Calculated properties

## CaN2Zr [R-3m]
HSE06 results
calculated bandgap: 1.42 eV

## InGaAlN3 [Cm], +0.8% biaxial strain in the (010) plane
r2SCAN results
average volume per atom: 12.4 Å3/atom

## Al2SeSi [I-42d]
PBEsol results
lowest optical-branch frequency at the BZ center (negative for an imaginary mode): 87.76 cm^-1
mean κ_lat (T = 300 K): 15.38 W/(m·K)
lattice thermal conductivity κ_⊥ (normal to c) at room temperature: 15.67 W/(m·K)
κ_L along the c axis at room temperature: 14.79 W/(m·K)
directionally averaged lattice thermal conductivity at room temperature without isotope scattering: 15.91 W/(m·K)

## MnNb8 [I4/mmm]
r2SCAN results
remark: without LO-TO splitting
top zone-centre optical mode: 224 cm^-1

## Al2Ga3N4P [Cm], (010) biaxial strain, ε = -1%
PET-OMat-S (machine-learned potential) results
average volume per atom: 12.6 Å3/atom

## Cd4SSe2Te [R3m], +2% biaxial strain in the (10-10) plane
Stillinger-Weber (force field) results
energy difference ΔE with respect to the unstrained lattice: 6.895 meV atom⁻¹
mean in-plane stress σ_∥ (positive = tensile): 1.910 GPa

## Cs3KI4 [Cmmm]
PBEsol results
G_Hill: 4.71 GPa
VRH-averaged elastic modulus E: 12.28 GPa
largest normal-mode wavenumber at the simulation cell's Brillouin-zone center: 89.12 cm^-1
Poisson's ratio (Voigt–Reuss–Hill average): 0.303
polycrystalline longitudinal elastic wave velocity v_l: 2.115 km s⁻¹
v_t (polycrystal): 1.124 km s⁻¹

## ordered K0.4Li0.6I [C2/m]
MACE-MPA-0+D3(BJ) (machine-learned potential) results
compression modulus: 16 GPa

## ordered Hf0.5Ti0.5Nb4 [Cmmm], (010) biaxial strain, ε = +3%
PET-MAD-S 1.6 (machine-learned potential) results
average volume per atom: 18.9 Å3/atom

## La2O3 [R-3c]
PET-MAD-S 1.6 (machine-learned potential) results
relative energy vs. the P-3m1 polymorph: 41.40 meV atom⁻¹

## Al5As4Bi4Ga3 [R3m]
PBEsol+D3(BJ) results
remark: doubtful: it includes the strain energy of another functional's geometry
ΔE_f: 0.00 eV/atom

## CsAgS [P4/nmm]
revTPSS results
CBM effective mass: 0.24 m_0

## ordered Mg0.5Zn0.5Te [P-4m2]
r2SCAN results
calculated smallest valence-to-conduction band gap at the same k-point: 2.230 eV

## Ca2InNPt [P4/mmm]
optB86b-vdW results
remark: doubtful: it includes the strain energy of another functional's geometry
ΔE_f: -0.62 eV/atom

## B4PAs2Sb [R3m]
r2SCAN+D4 results
average volume per atom: 14.1 Å3/atom

## F6FeNb [Fm-3m]
PBEsol results
ΔE_f: -2.58 eV/atom